Q: What does HSE06 give for a Si vacancy with added 3 H near the interface of Si4O5N2 on Si(001) (1.0 Å into the Si from interface 1) (remark: one site in one model; a nearby site is lower; a lower state of another sort isn't counted; not checked against measurements)?
A: The energy released on binding 3 free H atoms at constant charge -1 is 8.93 eV.